First-principles data

EAM (force field) run on Ti3Cu (space group Pm-3m, no. 221), (110) in-plane biaxial strain of -0.5% finished: energy relative to the unstrained cell = 0.479 meV/atom, mean in-plane stress, positive in tension = -0.939 GPa